First-principles data

Crystal	Symmetry	Case	Functional	Remark	Result
(100) CaAg2GeSi surface	#107	6.4 Å slab	HSE03	-	electronic density of states near the Fermi level (within about 0.2 eV) 0.292 states/eV per atom
(010) VInF3 surface	#12	8.0 Å slab	r2SCAN+D3(BJ)-ATM	-	largest local magnetic moment (spin contribution) 2.001 Bohr magnetons
Ru2Co3Al5	#123	-	r2SCAN+rVV10	-	V/N 12.1 Å³/atom
TiCo2Se3	P21/m	sheet, 1 layer	rVV10	doubtful	electronic density of states near the Fermi level (within about 0.2 eV) 0.610 states/eV per atom
HfTe2 (hafnium ditelluride)	#164	Ta on the Hf site (TaHf), -2.4% equibiaxial strain parallel to (0001), Ta doping level 25%	optB88-vdW	-	electronic density of states near the Fermi level (within about 0.4 eV) 0.391 states/eV per atom
SrPdP	#198	-	r2SCAN	-	a-axis lattice constant 6.425 Å
ZnWO4 (zinc tungstate)	#14	(010)-oriented surface, 7.0 Å slab	r2SCAN	-	valence band maximum below the vacuum level 7.60 eV
Ni2GaGeO6	#146	Al on the Ga site (AlGa), substitution level 1/4	BEEF-vdW	doubtful: it includes the strain energy of another functional's geometry	substitution energy -2.98 eV
Na3Ba3PBi2	P31m	neutral Ba vacancy, 27-atom cell, from the pure elements	r2SCAN	-	defect formation enthalpy ΔH_f 3.86 eV
MgZnLa2Sn2	#71	-	PET-OMat-S (machine-learned potential)	-	Hill-averaged shear modulus G_H 30.33 GPa; Young's modulus (Voigt–Reuss–Hill average) 76.19 GPa; alloy formation enthalpy from the I4/mmm parent compounds MgLaSn and ZnLaSn 1.563 meV/atom; polycrystalline Poisson's ratio ν (Hill average) 0.256; polycrystalline longitudinal sound velocity 3.918 km s⁻¹; polycrystalline transverse sound velocity 2.244 km s⁻¹
Ag2ZnGeTe4	I-42m	Br substituting for Te, 1 in 16	r2SCAN	-	a-axis lattice constant 6.120 Å; length of lattice vector c 13.08 Å; average distance from the impurity site to the 4 nearest atoms 2.874 Å; relative change in mean atomic volume -0.022 %
NaLiMn3Te4	#8	-	HSE06	-	largest local magnetic moment (spin contribution) 4.496 Bohr magnetons
tavorite-type LiPVO4F	-	Sn on the P site (Sn_P), substitution level 1/4	r2SCAN-L	-	total magnetic moment per cell 7 Bohr magnetons; largest local magnetic moment (spin contribution) 1.827 Bohr magnetons
KNiAu3C6N6	#149	B on the C site (BC), substitution level 1/12	HSE06	-	length of lattice vector c 7.492 Å; average distance from the impurity site to its closest neighbour 1.298 Å; relative change in mean atomic volume -1.052 %
La3Pt2NiSn3	P-62m	(10-10) surface, 19.7 Å film	HSEsol	-	electronic density of states near the Fermi level (within about 0.2 eV) 0.332 states/eV per atom
(11-20) RuRh2Pd surface	#166	6.7 Å slab	PBEsol	-	surface energy σ 2.74 J/m²